Within PBEsol, the YSc4N5 (100) surface (C2/m) (13.9 Å film) is found to have a surface energy of 3.07 J/m2.

Within PBEsol, the Pd4ZnAl (100) surface (Pmn2_1) (4.1 Å film) is found to have a surface energy of 1.74 J/m2.

the NiFe (100) surface (P4/nmm) (5.0 Å film) was studied in EAM (force field), where its surface energy equals 1.98 J/m2.

the MoP (11-20) surface (P-6m2) (6.4 Å film) was studied in PBE (remark: doubtful: it includes the strain energy of another functional's geometry), where its surface energy equals 2.36 J/m2.

Within LDA, the chalcopyrite CuGaSe2 (110) surface (8.0 Å film) (remark: doubtful: it includes the strain energy of another functional's geometry) is found to have a surface energy of 0.54 J/m2.

the Zn5SSe3Te (010) surface (Imm2) (4.0 Å film) was studied in PBEsol, where its surface energy equals 0.33 J/m2.

Experimentally, Y2O3 (cubic, Ia-3) has a mean surface energy of 1.66 J/m² (surface enthalpy). The (010) surface of Y2O3 (Pccn) (6.1 Å film) was studied in r²SCAN, where its surface energy equals 1.07 J/m2.

Within MACE-MPA-0 (machine-learned potential), the InLiO (110) surface (P4/mmm) (4.3 Å film) is found to have a surface energy of 0.67 J/m2.

Within MACE-MPA-0 (machine-learned potential), the FeNiB2 (010) surface (Pmn2_1) (10.2 Å film) is found to have a surface energy of 2.28 J/m2.

Within PBE, the tetragonal BaO2 (001) surface (I4/mmm) (3.4 Å film) (remark: doubtful: it includes the strain energy of another functional's geometry) is found to have a surface energy of 0.22 J/m2.

Within PET-OMat-S (machine-learned potential), the (100) surface of W2MoSi6 (C2/m) (15.6 Å film) is found to have a surface energy of 2.21 J/m2.

the Hg2SeTe (110) surface (Pmc2_1) (11.6 Å film) was studied in PBE+D3(BJ), where its surface energy equals 0.24 J/m2.